* PNH₃F₅ (P2₁/c, #14): r²SCAN+rVV10 shifted to the HSE06 gap direct absorption onset at α = 1 μm⁻¹ 10.20 eV, calculated offset of the absorption onset above the band gap 0.14 eV, direct absorption onset at α = 10 μm⁻¹ 10.94 eV, α at 589 nm (direct transitions only) 0.00 per μm, ideal solar conversion efficiency of a 0.5 micron thick PV cell without phonon-assisted absorption 0.0 %
* LiVCl₃ (C2/m, #12): r²SCAN+U shifted to the HSE06 gap direct absorption onset at α = 1 μm⁻¹ 4.54 eV, calculated offset of the absorption onset above the band gap 0.11 eV, direct absorption onset at α = 10 μm⁻¹ 5.70 eV, α at 589 nm (direct transitions only) 0.00 per μm, ideal solar conversion efficiency of a 0.5 micron thick PV cell without phonon-assisted absorption 0.0 %
* Rb₂CuCl₃ (Pnma, #62): r²SCAN+rVV10 shifted to the HSE06 gap direct absorption onset at α = 1 μm⁻¹ 4.05 eV, calculated offset of the absorption onset above the band gap 0.12 eV, direct absorption onset at α = 10 μm⁻¹ 6.08 eV, α at 589 nm (direct transitions only) 0.00 per μm, ideal solar conversion efficiency of a 0.5 micron thick PV cell without phonon-assisted absorption 0.0 %
* YTa₃O₉ (Pnma, #62): r²SCAN shifted to the HSE06 gap direct absorption onset at α = 1 μm⁻¹ 4.74 eV, calculated offset of the absorption onset above the band gap 0.43 eV, direct absorption onset at α = 10 μm⁻¹ 5.12 eV, α at 589 nm (direct transitions only) 0.00 per μm, ideal solar conversion efficiency of a 0.5 micron thick PV cell without phonon-assisted absorption 0.0 %
* RbTbS₂ (R-3m, #166): r²SCAN+rVV10 shifted to the HSE06 gap (remark: 4f levels left out) direct absorption onset at α = 1 μm⁻¹ 3.87 eV, calculated offset of the absorption onset above the band gap 0.69 eV, direct absorption onset at α = 10 μm⁻¹ 3.93 eV, α at 589 nm (direct transitions only) 0.00 per μm, ideal solar conversion efficiency of a 0.5 micron thick PV cell without phonon-assisted absorption 0.1 %
* CsK₂AsS₄ (I-42m, #121): r²SCAN+rVV10 shifted to the HSE06 gap direct absorption onset at α = 1 μm⁻¹ 3.83 eV, calculated offset of the absorption onset above the band gap 0.52 eV, direct absorption onset at α = 10 μm⁻¹ 4.38 eV, α at 589 nm (direct transitions only) 0.00 per μm, ideal solar conversion efficiency of a 0.5 micron thick PV cell without phonon-assisted absorption 0.5 %
* Rb₂Sr₂TeO₆ (C2/m, #12): r²SCAN shifted to the HSE06 gap direct absorption onset at α = 1 μm⁻¹ 4.68 eV, calculated offset of the absorption onset above the band gap 0.71 eV, direct absorption onset at α = 10 μm⁻¹ 5.25 eV, α at 589 nm (direct transitions only) 0.00 per μm, ideal solar conversion efficiency of a 0.5 micron thick PV cell without phonon-assisted absorption 0.0 %
* Sr(OH)₂ (Pnma, #62): r²SCAN shifted to the HSE06 gap direct absorption onset at α = 1 μm⁻¹ 6.10 eV, calculated offset of the absorption onset above the band gap 0.18 eV, direct absorption onset at α = 10 μm⁻¹ 6.89 eV, α at 589 nm (direct transitions only) 0.00 per μm, ideal solar conversion efficiency of a 0.5 micron thick PV cell without phonon-assisted absorption 0.0 %
* TiGeO4 (P21/c): r²SCAN shifted to the HSE06 gap direct absorption onset at α = 1 μm⁻¹ 3.90 eV, calculated offset of the absorption onset above the band gap 0.67 eV, direct absorption onset at α = 10 μm⁻¹ 4.55 eV, α at 589 nm (direct transitions only) 0.00 per μm, ideal solar conversion efficiency of a 0.5 micron thick PV cell without phonon-assisted absorption 0.3 %
* CoGaRhO₄ (P4₁22, #91): r²SCAN+U shifted to the HSE06 gap direct absorption onset at α = 1 μm⁻¹ 3.68 eV, calculated offset of the absorption onset above the band gap 0.17 eV, direct absorption onset at α = 10 μm⁻¹ 4.05 eV, α at 589 nm (direct transitions only) 0.00 per μm, ideal solar conversion efficiency of a 0.5 micron thick PV cell without phonon-assisted absorption 0.6 %
* GdNi(SO₄)(OH)₃ (Pnma, #62): r²SCAN+U shifted to the HSE06 gap direct absorption onset at α = 1 μm⁻¹ 5.75 eV, calculated offset of the absorption onset above the band gap 0.11 eV, direct absorption onset at α = 10 μm⁻¹ 6.49 eV, α at 589 nm (direct transitions only) 0.00 per μm, ideal solar conversion efficiency of a 0.5 micron thick PV cell without phonon-assisted absorption 0.0 %
* SrBi2F8 (C2/m): r²SCAN shifted to the HSE06 gap + SOC direct absorption onset at α = 1 μm⁻¹ 5.20 eV, calculated offset of the absorption onset above the band gap 0.06 eV, direct absorption onset at α = 10 μm⁻¹ 5.51 eV, α at 589 nm (direct transitions only) 0.00 per μm, ideal solar conversion efficiency of a 0.5 micron thick PV cell without phonon-assisted absorption 0.0 %
* Mn2As2O7 (C2/m): r²SCAN+U shifted to the HSE06 gap direct absorption onset at α = 1 μm⁻¹ 4.21 eV, calculated offset of the absorption onset above the band gap 0.74 eV, direct absorption onset at α = 10 μm⁻¹ 5.09 eV, α at 589 nm (direct transitions only) 0.00 per μm, ideal solar conversion efficiency of a 0.5 micron thick PV cell without phonon-assisted absorption 0.3 %
* EuCm₃V₄O₁₆ (C222, #21): r²SCAN shifted to the HSE06 gap direct absorption onset at α = 1 μm⁻¹ 3.03 eV, calculated offset of the absorption onset above the band gap 0.02 eV, direct absorption onset at α = 10 μm⁻¹ 3.10 eV, α at 589 nm (direct transitions only) 0.00 per μm, ideal solar conversion efficiency of a 0.5 micron thick PV cell without phonon-assisted absorption 3.3 %
* TlZn(SO₄)Cl (P2₁/c, #14): r²SCAN shifted to the HSE06 gap direct absorption onset at α = 1 μm⁻¹ 5.96 eV, calculated offset of the absorption onset above the band gap 0.25 eV, direct absorption onset at α = 10 μm⁻¹ 6.15 eV, α at 589 nm (direct transitions only) 0.00 per μm, ideal solar conversion efficiency of a 0.5 micron thick PV cell without phonon-assisted absorption 0.0 %
* Ba₂Cu₃F₁₀ (C2/m, #12): r²SCAN shifted to the HSE06 gap direct absorption onset at α = 1 μm⁻¹ 3.69 eV, calculated offset of the absorption onset above the band gap 0.14 eV, direct absorption onset at α = 10 μm⁻¹ 3.74 eV, α at 589 nm (direct transitions only) 0.00 per μm, ideal solar conversion efficiency of a 0.5 micron thick PV cell without phonon-assisted absorption 0.6 %
* K₂S₂O₈ (P-1, #2): r²SCAN shifted to the HSE06 gap direct absorption onset at α = 1 μm⁻¹ 6.38 eV, calculated offset of the absorption onset above the band gap 0.05 eV, direct absorption onset at α = 10 μm⁻¹ 7.58 eV, α at 589 nm (direct transitions only) 0.00 per μm, ideal solar conversion efficiency of a 0.5 micron thick PV cell without phonon-assisted absorption 0.0 %
* RbOsO₄F (C2/m, #12): r²SCAN shifted to the HSE06 gap direct absorption onset at α = 1 μm⁻¹ 4.23 eV, calculated offset of the absorption onset above the band gap 0.02 eV, direct absorption onset at α = 10 μm⁻¹ 4.26 eV, α at 589 nm (direct transitions only) 0.00 per μm, ideal solar conversion efficiency of a 0.5 micron thick PV cell without phonon-assisted absorption 0.0 %
* Rb3CaPb2F9 (P-3m1): r²SCAN shifted to the HSE06 gap direct absorption onset at α = 1 μm⁻¹ 5.31 eV, calculated offset of the absorption onset above the band gap 0.04 eV, direct absorption onset at α = 10 μm⁻¹ 5.56 eV, α at 589 nm (direct transitions only) 0.00 per μm, ideal solar conversion efficiency of a 0.5 micron thick PV cell without phonon-assisted absorption 0.0 %
* Li2Ca3Cl8 (Cmce): r²SCAN+rVV10 shifted to the HSE06 gap direct absorption onset at α = 1 μm⁻¹ 7.31 eV, calculated offset of the absorption onset above the band gap 0.37 eV, direct absorption onset at α = 10 μm⁻¹ 7.67 eV, α at 589 nm (direct transitions only) 0.00 per μm, ideal solar conversion efficiency of a 0.5 micron thick PV cell without phonon-assisted absorption 0.0 %
* ordered GeSe₀.₅S₁.₅ (Cm, #8): r²SCAN+rVV10 shifted to the HSE06 gap direct absorption onset at α = 1 μm⁻¹ 3.32 eV, calculated offset of the absorption onset above the band gap 0.66 eV, direct absorption onset at α = 10 μm⁻¹ 3.84 eV, α at 589 nm (direct transitions only) 0.00 per μm, ideal solar conversion efficiency of a 0.5 micron thick PV cell without phonon-assisted absorption 2.0 %
* Rb₂AgI₃ (Pnma, #62): r²SCAN+rVV10 shifted to the HSE06 gap direct absorption onset at α = 1 μm⁻¹ 3.79 eV, calculated offset of the absorption onset above the band gap 0.05 eV, direct absorption onset at α = 10 μm⁻¹ 4.42 eV, α at 589 nm (direct transitions only) 0.00 per μm, ideal solar conversion efficiency of a 0.5 micron thick PV cell without phonon-assisted absorption 0.3 %
* C₁₄H₁₂Br₂S₃ (P2₁2₁2, #18): r²SCAN+rVV10 shifted to the HSE06 gap direct absorption onset at α = 1 μm⁻¹ 4.52 eV, calculated offset of the absorption onset above the band gap 0.01 eV, direct absorption onset at α = 10 μm⁻¹ 4.77 eV, α at 589 nm (direct transitions only) 0.00 per μm, ideal solar conversion efficiency of a 0.5 micron thick PV cell without phonon-assisted absorption 0.0 %
* C₂₀H₁₂Cl₂HgN₂ (P2/c, #13): r²SCAN+rVV10 shifted to the HSE06 gap direct absorption onset at α = 1 μm⁻¹ 2.85 eV, calculated offset of the absorption onset above the band gap 0.03 eV, direct absorption onset at α = 10 μm⁻¹ 2.87 eV, α at 589 nm (direct transitions only) 0.00 per μm, ideal solar conversion efficiency of a 0.5 micron thick PV cell without phonon-assisted absorption 6.1 %